Computed values

Within HSE06, VBO$_4$ in I4$_1$/amd is found to have a net magnetic moment μ of 0.00 Bohr magnetons per atom. Within r2SCAN, Co$_7$Ge in Cmce is found to have a largest site-resolved magnetic moment of 1.89 μB, a saturation magnetisation μ_0M_s of 1.60 T, an absolute DOS spin polarization at E$_F$ of 64 % and an energy gain of the FM state over the most stable alternative spin configuration of 141.5 meV per magnetic atom.